First-principles data

We ran LAK on r2SCAN geometries on an O atom (of a hydroxyl; neighbours In at 2.12 Å (which has 5 O), Zn at 2.19 Å (5 O), In at 2.32 Å (5 O); H at 0.967 Å; 0.97 Å from the defect) at interstitial H (charge -1; as a hydroxyl; nearest metals Zn at 2.4 Å, In at 2.7 Å, Zn at 2.8 Å, In at 2.9 Å and In at 2.9 Å) in amorphous InGaZnO4 with a low mass density of 5.24 g cm⁻³ (remark: such values missed their lab check; a learned potential made the glass; it may ionize in a larger cell; metals trap two of the electrons, and in HSE06 such forms are almost never as stable as charge +1) and found that its ¹⁷O C_Q is -6.86 MHz and its quadrupole asymmetry parameter η is 0.56. When the reaction O-H* + Ru(cymene)(chd) → O-Ru(chd)(cymene·H)* (Ru(cymene)(chd) = (1,3-cyclohexadiene)(p-cymene)ruthenium) at a full inhibitor layer of acetic acid (bound by AcOH + OH* → C2H3O2* + H2O; 3.4 per nm²), less one molecule per cell, on a-SiO2 slab with 4.1 surface OH per nm² (1.45 nm² cell) is calculated with ωB97M-V//r2SCAN+rVV10 (remark: not checked against measurements; one patch of a glass that a learned potential made; the slab has a lower form), the energy of the adsorbed products relative to the separated reactants is 0.08 eV. When InMe3 adsorbed on hydroxylated monoclinic HfO2(-111), with 2.3 terminal OH and 2.3 bridging OH per nm² (coverage 0.76 per nm², intact) is calculated with r2SCAN+rVV10, the net atoms-in-molecules (Bader) charge on the adsorbate is 0.07 e and the adsorption-induced vacuum level shift is -0.24 eV. When the reaction HfCp(NMe2)3 → Hf(C5H5)(NMe2)2* + NMe2* (dissociative adsorption) on Si(100)-p(2×2) with tilted dimers and no adsorbates (1.18 nm² cell) is calculated with r2SCAN+rVV10 (remark: this method missed its lab check on barriers; a barrierless path may exist; a higher saddle may lie on the way; a lower path may exist; the saddle covers only a later part of the step), the activation barrier from the start of the path is 0.13 eV, the transition-state energy relative to the separated reactants is -2.20 eV, the ΔE‡_rev is 0.62 eV and the energetic span of the reaction path (largest rise from any state to a later one) is 0.13 eV.